{"formula": "AlSn", "sg": "P-6m2, no. 187", "case": "lattice fixed to that of InSn", "xc": "MS-PBEl", "D(E) averaged from about 0.2 eV below to about 0.2 eV above E_F [states/eV per atom]": 0.531}